[r²SCAN+rVV10] clean (111) surface of bixbyite Y2O3, top Y atom (originally bonded to 5 O) carrying 3 Cl and 1 NH3 (the surface has 3 H on its O atoms), surface unit cell of 1.94 nm² (remark: a state may be metastable): net Bader charge on the Y atom = 2.19 e, total Bader charge on the ligands = -2.40 e, outward displacement of the Y atom = 0.81 Å, shortest bond length between the Y atom and the surface = 2.15 Å